DFT results

Compound	Case	Method	Remark	Result
Si$_2$Cl$_6$/TaSi$_2$(10$\bar{1}$2) (Si termination, CH$_3$ precoverage 6.5 nm⁻²)	surface cell area 1.53 nm²	rev-vdW-DF2	this method missed its lab check on clean surfaces; the surface itself rearranges	adsorption energy E$_{ads}$ (negative = bound) -0.47 eV; adsorption energy difference from the bare surface (positive if weaker) 0.05 eV
MgCp2 adsorbed on Si(111), with one Cl on each top Si atom	coverage 0.87 × 10¹⁴ cm⁻², molecular state	r2SCAN+rVV10	not checked against measurements	adsorption energy (negative if bound) -0.41 eV
aniline adsorbed on fluorinated α-Al2O3(1-102), with 8.2 terminal F and 8.2 bridging F per nm²	coverage 0.82 × 10¹⁴ cm⁻², molecular state	rev-vdW-DF2//r2SCAN+rVV10	not checked against measurements; the surface is metastable, as it has a lower form; a bond of the surface opens	adsorption energy (negative if bound) -2.20 eV
aniline adsorbed on Ge(111), with one H on each top Ge atom	coverage 0.80 × 10¹⁴ cm⁻², molecular state	RPBE-D3//r2SCAN+rVV10	not checked against measurements	adsorption energy (negative if bound) -0.41 eV
CF$_4$/In$_{0.5}$Ga$_{0.5}$As(110), clean surface	coverage 0.69 × 10¹⁴ cm⁻², molecular state	HSE06-D3//r2SCAN+rVV10	the same calculation in r2SCAN+rVV10 missed its lab check; the alloy is an ordered stand-in	adsorption energy (negative if bound) -0.18 eV
PH$_3$ on GaN(0001) with a 3/4-monolayer H termination on surface Ga (25% of top Ga uncapped)	coverage 0.95 × 10¹⁴ cm⁻², molecular state	ωB97M-V//r2SCAN+rVV10	not checked against measurements; the slab has an unscreened polarization field	adsorption energy (negative if bound) -1.33 eV
Al(C2H5)F2 adsorbed on Al-terminated D023-ZrAl3(110)	-	r2SCAN+rVV10//rev-vdW-DF2	the same calculation in rev-vdW-DF2 missed its lab check	adsorption energy E$_{ads}$ (negative = bound) -2.33 eV; energy of formation from Al(s), CH$_4$(g), HF(g) and H$_2$(g) -3.45 eV
MoO$_2$(C5H7O2)2 on the Mo(321) surface precovered with 7.8 H per nm²	1.67 nm² cell, acac: acetylacetonate	r2SCAN+rVV10//rev-vdW-DF2	the same calculation in rev-vdW-DF2 missed its lab check on clean surfaces	adsorption energy E$_{ads}$ (negative = bound) -7.16 eV
WCl$_5$ on the clean rutile TiO$_2$(110) surface	coverage 0.87 × 10¹⁴ cm⁻², molecular state	RPBE-D3//r2SCAN+rVV10	not checked against measurements; the gap nearly closes, so it's sensitive to the cell and method; depends on the slab's thickness; at best metastable, as a reacted form is lower in r2SCAN+rVV10	adsorption energy (negative if bound) -1.32 eV
SiH(CH$_3$)$_3$ adsorbed on the Ir(111) surface precovered with 7.8 × 10^14 Si atoms/cm²	surface cell area 1.03 nm²	RPBE//rev-vdW-DF2	the same calculation in rev-vdW-DF2 missed its lab check on clean surfaces	adsorption energy E$_{ads}$ (negative = bound) 0.22 eV
W(CO)$_6$ adsorbed on monolayer WSe$_2$ (freestanding)	coverage 0.66 × 10¹⁴ cm⁻², molecular state	ωB97M-V//r2SCAN+rVV10	not checked against measurements	adsorption energy (negative if bound) -0.44 eV
HF adsorbed on the F-precovered Si-terminated C54-TiSi$_2$(111) surface (15.4 F/nm²)	surface cell area 1.36 nm²	RPBE//rev-vdW-DF2	the same calculation in rev-vdW-DF2 missed its lab check on clean surfaces; the surface itself rearranges; the layer rearranges into a lower form than its reference; the layer has a lower arrangement that the search missed; may include a further rebuilding of the surface	adsorption energy E$_{ads}$ (negative = bound) -0.07 eV; adsorption energy difference from the bare surface (positive if weaker) -0.02 eV